Computed values

[r²SCAN] Nb-W-Cr compound NbW4Cr [P4/mmm]: 4d-projected electron count per Nb site in the occupied bands = 4.3, normalized first moment of the occupied Nb 4d projected density of states about EF = -2.54 eV, 5d-projected electron count per W site in the occupied bands = 4.9, normalized first moment of the occupied W 5d projected density of states about EF = -2.83 eV, 3d-projected electron count per Cr site in the occupied bands = 5.2, normalized first moment of the occupied Cr 3d projected density of states about EF = -2.19 eV
[r²SCAN] Li2CuBr2Cl [Cmc21]: average Li Bader charge = 0.90 e, average Cu Bader charge = 0.59 e, average Br Bader charge = -0.81 e, average Cl Bader charge = -0.78 e
[r²SCAN] V2Rh9Ir [P4/mmm]: vanadium 3d density of states at the Fermi energy per eV per vanadium atom = 1.06, rhodium 4d density of states at the Fermi energy per eV per rhodium atom = 0.77, iridium 5d density of states at the Fermi energy per eV per iridium atom = 1.92
[r2SCAN+U] Sr2FeTaO6 (strontium iron tantalum oxide) [Fm-3m]: 3d-projected electron count per Fe site in the occupied bands = 5.6, Fe 3d-band center vs. VBM (occupied states) = -5.46 eV, 5d-projected electron count per Ta site in the occupied bands = 2.4, Ta 5d-band center vs. VBM (occupied states) = -3.77 eV, 2p-projected electron count per O site in the occupied bands = 5.1, O 2p-band center vs. VBM (occupied states) = -2.26 eV
[r²SCAN] Ag2Ru2O7 (silver ruthenium oxide) [Fd-3m]: net magnetic moment μ = 0.15 μB/atom
[r²SCAN] Y4AsPSe2 [P2/m]: electric field gradient Vzz at As = 0.96 ×10²¹ V/m², electric field gradient asymmetry η at the arsenic nucleus = 0.43, size of the As NMR quadrupolar coupling CQ = 7.25 MHz, maximum arsenic nuclear quadrupole resonance (NQR) frequency = 3.73 MHz, electric field gradient Vzz at P = 0.49 ×10²¹ V/m², electric field gradient asymmetry η at the phosphorus nucleus = 0.17
[r²SCAN] Sr2Mn2O4Te [Pnma]: c-axis hole effective mass = 0.28 m_e, hole effective mass along a = 1.7 m_e
[r2SCAN+rVV10] Cs3Sn4Br12 (cesium tin bromide) [Im-3m]: average volume of cesium atoms by Bader partitioning = 41.6 Å^3, average volume of tin atoms by Bader partitioning = 20.8 Å^3, average volume of bromine atoms by Bader partitioning = 40.0 Å^3
[r²SCAN] Y3Pt5Si [Imma]: yttrium 4d density of states at the Fermi energy per eV per yttrium atom = 0.53, platinum 5d density of states at the Fermi energy per eV per platinum atom = 0.21, silicon 3p density of states at the Fermi energy per eV per silicon atom = 0.38
[r2SCAN+rVV10] HgGaCl3 (mercury gallium chloride) [P2_1]: dE_g/dP = -37.8 meV/GPa, calculated band gap volume deformation potential = 0.53 eV, calculated volume deformation potential of the minimum direct band gap = 0.17 eV, K = 14.1 GPa
[r²SCAN] Ra(IO3)2 [C2/c]: m*_DOS (electrons) = 2.6 m_e, conduction band effective density of states Nc at 300 K = 1e+20 cm^-3, energy of the next conduction band above the lowest one = 0.25 eV, effective mass of a hole (m*h) = 2.7 m_e, hole DOS effective mass = 5.1 m_e, effective valence band density of states (300 K) = 2.9e+20 cm^-3
[r²SCAN] Y-Pd-Al compound Y3Pd2Al4 [C2/m]: second-order elastic constant C44 = 54.2 GPa, second-order elastic constant C55 = 48.0 GPa, second-order elastic constant C66 = 47.3 GPa, second-order elastic constant C15 = -9.8 GPa, second-order elastic constant C25 = -5.6 GPa, second-order elastic constant C35 = -17.9 GPa